Q: What does r²SCAN give for ZnGaRhO4 [Imma]?
A: The calculated energy gap is 1.60 eV.

Task: estimate the Boltzmann equation in r2SCAN result for Cs5SnP3 [C2/m].
Answer: fraction of the phonon thermal conductivity carried by interband tunneling at room temperature (r2SCAN BTE) 29.00 %, κ_L,max/κ_L,min at room temperature (r2SCAN, BTE) 1.20, lattice contribution to the thermal conductivity along the least conducting axis at room temperature, calculated by solving the BTE with the r²SCAN functional 0.31 W/(m K), ⟨Γ/ω⟩ (phonon BTE, r2SCAN, 300 K) 4.50 % and isotropic average of the lattice thermal conductivity at room temperature at the r2SCAN level 0.34 W/(m K)

Task: estimate the r²SCAN result for MgBeSi2C3(20-21) surface [P6_3/mmc] (remark: may be polar).
Answer: surface energy γ 2.18 J m-2

Task: estimate the phonons at Γ and the response to a field (r2SCAN+rVV10) result for Ag2ZnGeTe4 [Pc] (temperature: 900, bands: hse06, carriers: holes, doping: 19).
Answer: zero-frequency dielectric constant ε(0) given to AMSET 12.2 and ħω_po 19 meV

Task: estimate the r²SCAN result for Pu2C3-type dithorium tricarbide.
Answer: volumetric mass density 10.56 g/cm^3, E_coh 7.32 eV atom⁻¹ and N(E_F) 0.37 per eV per atom

Measurements on V2O5 (Pmmn) find a bulk modulus of 50 GPa.
Q: What does r2SCAN+U+rVV10 give for divanadium pentoxide [Cmm2]?
A: The bulk modulus is 93 GPa.

Q: What does Eliashberg theory (on r2SCAN's linear response, with PBEsol's spin-orbit correction) give for La3ThSi8 [C222]?
A: The γ (r2SCAN, with SOC correction if any) is 22.50 mJ/(mol K²), the anisotropic Eliashberg Tc with the r2SCAN functional (incl. SOC correction, if any) is 3.3 K, the total EPC strength is 0.61, the superconducting T_c within the isotropic approximation to Eliashberg theory is 3.2 K, the relative spread of the superconducting gap over the Fermi surface (r2SCAN, with any SOC correction) is 24 % and the clean-limit London penetration depth (r2SCAN, with any spin-orbit correction) is 51 nm.

Q: What does r2SCAN+rVV10 give for MgSb2(1 0 1) surface [Immm]?
A: The surface energy γ is 0.41 J m-2.

Task: estimate the r²SCAN result for Zr2Co6B [Fm-3m].
Answer: volumetric mass density 8.54 g/cm^3, energy above the lowest-energy combination of other phases 87 meV/atom, E_coh 5.35 eV atom⁻¹ and N(E_F) 0.36 per eV per atom

Q: What does r2SCAN with the gap of HSE06, with independent particles give for SrMg3SiN4 [P4_2/m] (gap: HSE06, wavelength: 193, period: 100, width: 30, height: 150)?
A: The n_film(193 nm) is 2.30 and the extinction coefficient κ of the film at a wavelength of 193 nm is 1.03.

Task: estimate the phonons at Γ and the response to a field (r2SCAN+rVV10) result for CdTe2 [Pbca] (temperature: 600, bands: hse06, carriers: electrons, doping: 19).
Answer: zero-frequency dielectric constant ε(0) given to AMSET 20.4 and ħω_po 14 meV

Task: estimate the r²SCAN result for ordered HgGe0.5Si0.5P2(1 0 1) surface [I-4] (remark: may be polar).
Answer: surface energy γ 0.71 J m-2

Task: estimate the Meep, on r2SCAN+rVV10 with the gap of HSE06 result for InSb3O6 [Pbca].
Answer: 193 nm extinction ratio as a wire-grid polarizer 47.6 dB and wire-grid polarizer transmittance at 193 nm 28 %

Task: estimate the GGA-PBEsol result for Fe5SiB2 [I4/mcm].
Answer: average transport spin polarization P (phonon scattering only) 23 %, largest phonon-limited transport spin polarisation along any direction 24 %, magnitude of the average transport spin polarization (electron–phonon scattering only) 23 % and phonon-limited electrical resistivity at room temperature in the lowest-resistivity direction 61.74 micro-ohm cm

Task: estimate the HSE result for MnGe2O6 [P4_2/mnm] (remark: the magnetic order is undecided).
Answer: largest atomic magnetic moment 2.59 μB, J_s 0.00 T and ferromagnetic stabilization energy relative to the lowest competing magnetic order 0.0 meV per magnetic atom

Q: What does HSE give for Rb8In27Sb19 [R3]?
A: The calculated minimum direct band gap is 0.47 eV.

Q: What does r²SCAN give for Mg2AlB4O [R-3m] (spin-orbit: if heavy)?
A: The r2SCAN resistivity of a square wire of width 8 nm at room temperature, including any spin-orbit correction is 9.9 micro-ohm cm.

Q: What does phonons alone in r2SCAN, at 300 K give for Mg4RhCu [I422] (spin-orbit: if heavy)?
A: The phonon-limited electrical resistivity at room temperature (r2SCAN, including any spin-orbit correction) is 15.35 micro-ohm cm and the electron MFP at room temperature (r²SCAN, incl. SOC correction if any) is 20.0 nm.

Q: What does Boltzmann equation in PET-MAD, on a structure that the potential relaxed and DFT didn't give for Rb2Pd3Te4 [Fmmm] (temperature: 300)?
A: The wave-like tunneling fraction of κ_L at room temperature from the Boltzmann transport equation with a machine learning potential is 16.00 %, the fractional four-phonon scattering rate Γ_4/Γ_tot of heat-carrying phonons at room temperature from the Boltzmann transport equation (BTE) using an ML interatomic potential is 18.0 %, the phonon mean free path at 50% cumulative lattice thermal conductivity at room temperature (BTE, machine-learning potential) is 7.6 nm, the 300 K lattice thermal conductivity (LTC) along a from the Peierls–Boltzmann equation using a machine-learned potential is 0.54 W/(m K), the phononic thermal conductivity κ_ph parallel to the crystallographic b axis at room temperature from the BTE with a machine learning potential (MLP) is 0.51 W/(m K) and the MLIP-based BTE lattice thermal conductivity along c at room temperature is 0.20 W/(m K).

Task: estimate the r2SCAN+U result for Ag5CuO8 [P-1].
Answer: volume 12.5 Å³ per atom

Q: What does r²SCAN give for RuRh2Si4 [I4_1/a]?
A: The heat of formation is -0.70 eV atom⁻¹.

Task: estimate the Boltzmann equation in the hybrid HSE06 result for HgHfF6 [R-3] (temperature: 300) (remark: relaxed again to an a axis 13% longer than its try's).
Answer: average phonon linewidth-to-frequency ratio at room temperature from the Boltzmann transport equation with HSE06 46.45 %

Q: What does r2SCAN0 give for Rb3ReO5 [P-1]?
A: The volume is 21.5 Å³ per atom.

Experiment gives BiSe (P-3m1) a density of 7.98 g/cm³.
Q: What does rev-vdW-DF2 give for nevskite (bismuth monoselenide)?
A: The volumetric mass density is 7.96 g/cm^3, the energy above the lowest-energy combination of other phases is 2 meV/atom and the N(E_F) is 0.07 per eV per atom.